DFT results

Si(100)-(2×1), with one F on each dimer atom, one impact of a neutral 25 eV Ar atom, incident along the normal, aimed at a point 0.1 Å from the middle of the widest gap between the top atoms, on a line that passes 1.89 Å from Si 1.2 Å below the top and 0.15 Å from Si 2.5 Å below the top, slab at 0 K, depths below the host's highest atom, negative above it; r²SCAN molecular dynamics (remark: one trajectory, not a mean); gain in potential energy (at 37.6 fs): 8.18 eV; gain in potential energy (at 46 fs): 13.94 eV; gain in potential energy (at 130.5 fs): 19.51 eV; gain in potential energy (at 256.5 fs): 14.66 eV; gain in potential energy (at 424.5 fs): 11.51 eV; gain in potential energy (at 550.5 fs): 11.16 eV
uncovered W(100) substrate, one impact of a neutral 25 eV He atom, incidence along the surface normal, impact parameters of 1.87 Å and 1.94 Å with respect to two first-layer W atoms, surface temperature 0 K, depth counted downward from the top host atom; r²SCAN molecular dynamics (remark: one trajectory, not a mean); gain in potential energy (at 0.4 fs): 0.08 eV; gain in potential energy (at 2.3 fs): 0.29 eV; gain in potential energy (at 4.1 fs): 0.82 eV; gain in potential energy (at 6.1 fs): 1.94 eV; gain in potential energy (at 8 fs): 3.92 eV; gain in potential energy (at 10.2 fs): 9.78 eV
uncovered Pt(111) substrate, one impact of a neutral 4 eV Xe atom, incident axis tilted 45° from the surface normal, two top-layer Pt atoms 1.59 and 1.69 Å off axis, slab T = 0 K, depth from the top host atom (+ below, − above); r²SCAN molecular dynamics (remark: one trajectory, not a mean); gain in potential energy (at 143.3 fs): 1.55 eV; gain in potential energy (at 173.3 fs): 1.26 eV; gain in potential energy (at 245.3 fs): 1.04 eV; gain in potential energy (at 281.3 fs): 1.03 eV; gain in potential energy (at 317.3 fs): 0.82 eV; gain in potential energy (at 389.3 fs): 0.42 eV
monoclinic HfO$_2$(-111) after fluorination to a coverage of 18.3 F/nm², one impact of a neutral 5 eV H atom, incident along the normal, aimed at a point 0.1 Å from the highest Hf atom, on a line that passes 0.54 Å from F 1.8 Å above the top and 0.10 Å from Hf at the top, slab at 0 K, depths below the host's highest atom, negative above it; r²SCAN molecular dynamics (remark: the total energy wasn't well conserved; one trajectory, not a mean); gain in potential energy (at 11.8 fs): 0.71 eV; gain in potential energy (at 14 fs): 0.46 eV; gain in potential energy (at 21 fs): 0.51 eV; gain in potential energy (at 27.9 fs): 1.43 eV; gain in potential energy (at 34.8 fs): 0.39 eV; gain in potential energy (at 41.4 fs): 0.27 eV